Computed values

Crystal	Space group	Case	Theory	Result	lab value
CaCuP	P63/mmc	-	DFT-PBE	formation energy -0.89 eV per atom	-
gallium orthovanadate	Imma	-	DFT-r2SCAN	volume 10.2 Å³ per atom	-
KNaPdC2	P-3m1	-	r²SCAN+rVV10	density 3.05 g/cm³; energy above competing phases 82 meV/atom; cohesive energy 4.36 eV/atom	-
SrLa6Zr6F44	R3	-	PBE0	magnetic moment 0.00 μB per atom	-
rock-salt AgF	Fm-3m	-	DFT-HSE06	formation energy -1.06 eV per atom	formation enthalpy -202.9 kJ/mol, or -1.051 eV/atom (298 K)
CaVF6	R-3	-	r²SCAN+U	computed band gap 1.40 eV	-
rhombohedral lanthanum iron oxide	-	transition: Néel	r²SCAN fit to orders, Monte Carlo	Néel temperature by the fit to orders 812 K	LaFeO3 (Pnma): Néel temperature 750 K (thermomagnetic analysis)
Na3YCu2Se4	Pmma	-	DFT-HSE06	volume 21.5 Å³ per atom	-
CsCo2AsTe	I4mm	-	DFT-r2SCAN	magnetic moment 0.00 μB per atom	-
LiScSi	F-43m	-	r²SCAN+rVV10	density 2.17 g/cm³; energy above competing phases 176 meV/atom; cohesive energy 3.98 eV/atom	-
RbFeCl3	C2/c	-	r²SCAN+U	volume 26.3 Å³ per atom	-
HfCoB4	Cmmm	-	DFT-r2SCAN	density 9.08 g/cm³; energy above competing phases 24 meV/atom; cohesive energy 6.58 eV/atom; states at Fermi level 0.34 per eV per atom	-